First-principles data

We ran LDA on Sn4Zn4Te7Se (Cm) (remark: doubtful) and found that its near-Fermi-level density of states (DOS, window half-width ≈ 0.4 eV) is 0.118 states/eV per atom. When Ge$_3$Si (Pm) is calculated with r²SCAN, the unit-cell parameter a is 6.851 angstrom, the cell length b is 3.963 angstrom and the c-axis length is 12.99 angstrom. When a neutral V$_{Cr}$ center in Cr$_4$Mo (I4/m) (supercell size: 25 atoms, chemical potential limit: Mo-rich) is calculated with r²SCAN, the formation energy E$_f$ is 3.06 eV. When undoped MgGeP2 (sphalerite, F-43m) is measured, the band gap is 2.0 eV. We ran HSE on an Ag$_{Ge}$ center in magnesium germanium diphosphide (I-42d) (25% Ag substitution) and found that its calculated widest band gap in the vicinity of the Fermi level is 0.942 eV and its calculated occupied-unoccupied gap is 0.000 eV. We ran GGA-PBEsol on a thin (001)-oriented layer of titania (approx. thickness 7 Å, V instead of the outermost Ti) and found that its average distance from each atom to its closest neighbor is 1.831 angstrom, its thickness d from the bottommost to the topmost atom is 5.812 angstrom and its d$_{NN}$ between a substituted site and the rest of the film is 1.768 angstrom. When As substituting for Hg in Cd2HgSe3 (Imm2) (1 in 5) is calculated with PET-MAD-S 1.6 (machine-learned potential), the substitutional energy is 1.42 eV. We ran HSE on the (001) surface of Ti3Zn2O (P4132) (10.1 Å film) (remark: doubtful: it includes the strain energy of another functional's geometry) and found that its surface energy γ is 2.01 J/m². We ran AM05 on the (010) face of SnGeSeTe (R3m) (t$_{film}$ = 8.3 Å) and found that its electron affinity (EA) is 3.89 eV. We ran LDA on the (11-20) face of ZnIrLa (P-6m2) (t$_{film}$ = 4.3 Å) (remark: doubtful) and found that its near-Fermi-level density of states (DOS, window half-width ≈ 0.2 eV) is 0.404 states/eV per atom. We ran GGA-PBEsol on Si2C (I41/amd) and found that its near-Fermi-level density of states (DOS, window half-width ≈ 0.2 eV) is 0.218 states/eV per atom. We ran r2SCAN+SOC on the (100) face of Ga$_2$HfY$_2$ (P4/mbm) (t$_{film}$ = 14.5 Å) and found that its WF is 3.20 eV. In experiments on Cu2O (Pn-3m), the ionisation energy is 5.15 eV (photoemission threshold). We ran HSE on the (110) face of dicopper oxide (Cmcm) (t$_{film}$ = 13.1 Å) and found that its ionization potential is 6.19 eV. When Cu$_2$Al$_2$Ti (R-3m) is calculated with GGA-PBEsol, the ΔH$_f$ is -0.18 eV per atom. When the (110) face of AlPt$_2$Hf$_2$Sb (I-42d) (t$_{film}$ = 6.6 Å) is calculated with HLE16, the WF is 4.31 eV. We ran MS-B86bl on WTiB$_2$ (Amm2) and found that its near-Fermi-level density of states (DOS, window half-width ≈ 0.2 eV) is 0.196 states/eV per atom and its average electron speed at the Fermi level is 4.893 10⁵ m/s. When a sheet of Bi2S2Se (R-3m) (1 layer) is calculated with HSE06+D3, the average distance from each atom to its closest neighbor is 2.788 angstrom, the thickness d from the bottommost to the topmost atom is 6.732 angstrom and the unit-cell parameter a is 4.048 angstrom. We ran LDA on a Bi$_{Mg}$ center (site 2 of 2) in dimagnesium silicate (P-3m1) (1 out of 12) (remark: doubtful: it includes the strain energy of another functional's geometry) and found that its substitutional energy is 8.03 eV. When NiCuMn$_2$Ca$_2$As$_4$ (I2$_1$2$_1$2$_1$) is calculated with r²SCAN, the magnetization M is 0.79 μB per atom. We ran GGA-PBEsol on the (010) face of AlGaBAs$_3$ (Imm2) (t$_{film}$ = 11.3 Å) and found that its surface energy γ is 0.74 J/m². When the (11-20) face of CsCO$_3$ (R-3c) (t$_{film}$ = 5.9 Å) is calculated with GGA-PBEsol, the WF is 5.89 eV. We ran GGA-PBEsol on Cu2Ni2Zn4SiGe (P2/m) and found that its aggregate compressional wave velocity V$_P$ is 5.421 km/s, its v$_t$ (polycrystal) is 2.972 km/s and its elastic Debye temperature θ$_D$ is 415.0 K. When an As$_{Sb}$ center in LaYSbBi (R3m) (1 out of 7) is calculated with GGA-PBEsol, the substitutional energy is -0.48 eV. We ran GGA-PBEsol on the (001) face of HgK$_2$Cl$_4$ (C2/m) (t$_{film}$ = 20.6 Å) and found that its ionization potential is 5.78 eV. We ran HSEsol on a neutral Ni$_{Pt}$ center (next to 4 Fe, 4 Ni and 4 Pt) in Ni$_3$Pt$_3$Fe$_2$ (F222) (32-atom supercell) and found that its maximum local spin moment is 3.667 Bohr magnetons.